Calculated properties

| Crystal | Space group | Case | Method | Remark | Result |
|---|---|---|---|---|---|
| tungsten rhenium cobalt boride WReCo2B2 | Pmn2_1, no. 31 | isolated Cu solute atom | DFT-r2SCAN | - | heat of solution of Cu 1.13 eV; heat of solution of Cu at saturation 1.13 eV; change of volume by one atom of Cu 1.5 Å³; excess of the heat at saturation over that from the element 0.00 eV |
| scandium cobalt carbide ScCoC2 | Amm2, no. 38 | isolated Cu solute atom | DFT-r2SCAN | - | heat of solution of Cu 0.77 eV; heat of solution of Cu at saturation 0.77 eV; change of volume by one atom of Cu 2.4 Å³; excess of the heat at saturation over that from the element 0.00 eV |
| ScB2C | Pbam, no. 55 | isolated Cu solute atom | DFT-r2SCAN | - | heat of solution of Cu 1.92 eV; heat of solution of Cu at saturation 1.92 eV; change of volume by one atom of Cu 0.4 Å³; excess of the heat at saturation over that from the element 0.00 eV |
| ScZr3N4 | Pm-3m | dilute Cu solute | DFT-r2SCAN | - | heat of solution of Cu 1.04 eV; heat of solution of Cu at saturation 1.04 eV; change of volume by one atom of Cu -0.4 Å³; excess of the heat at saturation over that from the element 0.00 eV |
| hafnium vanadium carbide Hf3VC4 | C2/m, no. 12 | isolated Cu solute atom | DFT-r2SCAN | - | heat of solution of Cu 1.93 eV; heat of solution of Cu at saturation 1.93 eV; change of volume by one atom of Cu 9.6 Å³; excess of the heat at saturation over that from the element 0.00 eV |
| hafnium nitride Hf2N | P-3m1, no. 164 | isolated Cu solute atom | DFT-r2SCAN | - | heat of solution of Cu 2.09 eV; heat of solution of Cu at saturation 2.62 eV; change of volume by one atom of Cu 11.0 Å³; excess of the heat at saturation over that from the element 0.54 eV |
| Ta-W compound Ta2W5 | C2/m, no. 12 | isolated Cu solute atom | DFT-r2SCAN | - | heat of solution of Cu 1.90 eV; heat of solution of Cu at saturation 1.90 eV; change of volume by one atom of Cu -2.4 Å³; excess of the heat at saturation over that from the element 0.00 eV |
| scandium titanium nitride Sc8Ti7N14 | R-3m, no. 166 | isolated Cu solute atom | DFT-r2SCAN | - | heat of solution of Cu 1.83 eV; heat of solution of Cu at saturation 1.83 eV; change of volume by one atom of Cu -1.3 Å³; excess of the heat at saturation over that from the element 0.00 eV |
| beryllium tantalum nitride Be4TaN4 | P6_3/mmc, no. 194 | isolated Cu solute atom | DFT-r2SCAN | - | heat of solution of Cu -0.33 eV; heat of solution of Cu at saturation -0.33 eV; change of volume by one atom of Cu 9.3 Å³; excess of the heat at saturation over that from the element 0.00 eV |
| L10 CoNi | - | isolated Cu solute atom | DFT-r2SCAN | - | heat of solution of Cu 0.44 eV; heat of solution of Cu at saturation 0.44 eV; change of volume by one atom of Cu 1.2 Å³; excess of the heat at saturation over that from the element 0.00 eV |
| Ta-W compound TaW3 | C2/m, no. 12 | isolated Cu solute atom | DFT-PBEsol | - | heat of solution of Cu 1.86 eV; heat of solution of Cu at saturation 1.86 eV; change of volume by one atom of Cu -2.2 Å³; excess of the heat at saturation over that from the element 0.00 eV |
| Na-Li compound Na7Li | P4/mmm, no. 123 | isolated Cu solute atom | DFT-r2SCAN | relaxed again to a c axis 6% shorter than its try's | heat of solution of Cu 1.12 eV; heat of solution of Cu at saturation 1.18 eV; change of volume by one atom of Cu -43.5 Å³ |
| zirconium niobium carbide ZrNbC2 | P6_3/mmc, no. 194 | isolated Cu solute atom | DFT-r2SCAN | - | heat of solution of Cu 2.32 eV; heat of solution of Cu at saturation 2.32 eV; change of volume by one atom of Cu 9.4 Å³; excess of the heat at saturation over that from the element 0.00 eV |
| HfTi2TaNbC5 | Cm, no. 8 | isolated Cu solute atom | DFT-r2SCAN | - | heat of solution of Cu 2.75 eV; heat of solution of Cu at saturation 2.75 eV; change of volume by one atom of Cu 8.5 Å³ |
| zirconium carbide Zr4C3 | I4_132, no. 214 | isolated Cu solute atom | DFT-r2SCAN | - | heat of solution of Cu 2.08 eV; heat of solution of Cu at saturation 2.25 eV; change of volume by one atom of Cu 9.6 Å³; excess of the heat at saturation over that from the element 0.16 eV |
| Ti6C2N3 | C2/m | dilute Cu solute | DFT-r2SCAN | - | heat of solution of Cu 3.15 eV; heat of solution of Cu at saturation 3.17 eV; change of volume by one atom of Cu 8.7 Å³; excess of the heat at saturation over that from the element 0.02 eV |
| Co-Ru compound CoRu3 | P6_3/mmc, no. 194 | isolated Cu solute atom | DFT-r2SCAN | - | heat of solution of Cu 0.55 eV; heat of solution of Cu at saturation 0.55 eV; change of volume by one atom of Cu 1.4 Å³; excess of the heat at saturation over that from the element 0.00 eV |